We ran transition-state theory on rev-vdW-DF2//r²SCAN+rVV10 on the reaction EtI → I* + C2H5* (EtI = iodoethane) on bare TiN(100) (1.16 nm² cell, gas at 10 Pa) (remark: this method missed its lab check on sticking probabilities; no saddle was found) and found that its log10(r_fwd / s⁻¹) per site at 250 °C, reverse reaction neglected is 4.3.

When the reaction Ru(EtCp)2 → C14H17Ru* + H* (by C-H scission; Ru(EtCp)2 = bis(ethylcyclopentadienyl)ruthenium) at a full inhibitor layer of 3-hexyne (bound by hexyne + H* → C6H11*; 2.7 per nm²) on amorphous MoO3 with 4.1 OH per nm² (a model of molybdenum's native oxide) (1.46 nm² cell, gas at 10 Pa) is calculated with transition-state theory on optB88-vdW//r²SCAN+rVV10 (remark: not checked against measurements; a higher saddle may lie on the way; its electronic state is in doubt; no saddle was found; one patch of a glass that a learned potential made; the products lie above the transition state; with estimated vibrations), the log10(r_fwd / s⁻¹) per site at 250 °C, reverse reaction neglected is 0.6.

When the reaction [C8H18O3P]* + MoCl5 → Cl* + [C8H18O3P]MoCl4* at a full inhibitor layer of octylphosphonic acid (bound by OctPO3H2 → PC8H18O3* + ½ H2; 5.4 per nm²), less one molecule per cell, on bare W(110) (1.48 nm² cell, gas at 10 Pa) is calculated with transition-state theory on r²SCAN+rVV10 (remark: not checked against measurements; from a constrained structure, not a true saddle; the adsorbed precursor is ionized, so this holds only at about one per cell; the reference layer relaxed to a lower form; with estimated vibrations), the log10(r_fwd / s⁻¹) per site at 400 °C, reverse reaction neglected is 4.1.